According to r2SCAN+rVV10 shifted to the HSE06 gap, AgReO2F4 (#113) has a no(589 nm) of 1.86 and a n (E ∥ c, λ = 589 nm) of 1.84.
According to r2SCAN+U shifted to the HSE06 gap, Na2Ni3Cl8 (#166) has a no(589 nm) of 1.82 and a n (E ∥ c, λ = 589 nm) of 1.78.
At the r2SCAN shifted to the HSE06 gap level, FeAsTe (#14) shows an index of refraction for b-polarized light (589 nm) of 4.95, a RI at 589 nm (35° from the c axis) of 5.01 and a refractive index at 589 nm for light polarized at 11° to a of 5.24.
At the r2SCAN shifted to the HSE06 gap level, Ba2Ag(BO3)2 (#12) shows an index of refraction for b-polarized light (589 nm) of 5.67, a refractive index at 589 nm for light polarized at 5° to a of 1.80 and a n (λ = 589 nm, E nearly ⊥ ab) of 2.00.
At the r2SCAN+rVV10 shifted to the HSE06 gap level, MnTiS4 (#10) shows an index of refraction for b-polarized light (589 nm) of 3.51, a RI at 589 nm (40° from the c axis) of 3.69 and a refractive index at 589 nm for light polarized at 39° to a of 4.36.
At the r2SCAN shifted to the HSE06 gap level, Ba3Ti2O7 (#139) shows a no(589 nm) of 2.24 and a n (E ∥ c, λ = 589 nm) of 2.29.
At the r2SCAN+rVV10 shifted to the HSE06 gap level, robinsonite (Pb4Sb6S13) shows a refractive index at 589 nm for light polarized at 6° to a of 3.72, a n (λ = 589 nm, E nearly ⊥ ab) of 4.30 and an index of refraction for b-polarized light (589 nm) of 5.19.
According to r2SCAN shifted to the HSE06 gap, CsCrH4 (#12) has an index of refraction for b-polarized light (589 nm) of 1.86, a refractive index at 589 nm normal to the bc plane of 1.88 and a n (E ∥ c, λ = 589 nm) of 2.33.
According to r2SCAN+rVV10 shifted to the HSE06 gap, Tl4HgI6 (P4/mnc) has a no(589 nm) of 2.75 and a n (E ∥ c, λ = 589 nm) of 2.93.
At the r2SCAN shifted to the HSE06 gap level, NaGdOSe (I-4m2) shows a no(589 nm) of 2.26 and a n (E ∥ c, λ = 589 nm) of 2.22.
At the r2SCAN shifted to the HSE06 gap level, Li3PtIn3O8 (#166) shows a no(589 nm) of 2.12 and a n (E ∥ c, λ = 589 nm) of 1.98.
At the r2SCAN shifted to the HSE06 gap level, CuWO4 (#14) shows a n (E ∥ c, λ = 589 nm) of 2.62, an index of refraction for b-polarized light (589 nm) of 2.88 and a refractive index at 589 nm normal to the bc plane of 3.21.
At the r2SCAN shifted to the HSE06 gap level, LaMoO4Cl (#14) shows a n (E ∥ c, λ = 589 nm) of 2.12, an index of refraction for b-polarized light (589 nm) of 2.14 and a refractive index at 589 nm for light polarized along a of 2.16.
According to r2SCAN+rVV10 shifted to the HSE06 gap, TlSbTe2 (#166) has a no(589 nm) of 5.87 and a n (E ∥ c, λ = 589 nm) of 5.97.
At the r2SCAN+rVV10 shifted to the HSE06 gap level, Y2PoSe2 (#71) shows a refractive index at 589 nm for light polarized along a of 3.34, an index of refraction for b-polarized light (589 nm) of 2.81 and a n (E ∥ c, λ = 589 nm) of 3.18.
According to r2SCAN shifted to the HSE06 gap, ordered VRuSb0.5As0.5 (#6) has a refractive index at 589 nm for light polarized at 42° to a of 6.15, an index of refraction for b-polarized light (589 nm) of 6.24 and a RI at 589 nm (22° from the c axis) of 6.31.